| compound | system | functional | vacuum-referenced highest occupied level of the unreacted slab [eV] | pre-reaction slab LUMO (vs. vacuum) [eV] | change in outward electric dipole moment per cell on forming the activated complex from the unreacted surface [e Å] |
|---|---|---|---|---|---|
| SiO2(101) (α-cristobalite, 4.9 single silanols/nm²) | reaction Zn-O-H* + GaMe3 → Zn-O-GaMe2* + CH4 (next cycle's ligand exchange; following O-H* + ZnMe2 → O-ZnMe* + CH4 and then O-ZnMe* + H2O → O-Zn(OH)* + CH4; the grafted Zn is bonded to one O and one OH of the surface), calculated in a cell of 1.63 square nanometers | r²SCAN+rVV10 | -7.45 | -1.85 | 0.10 |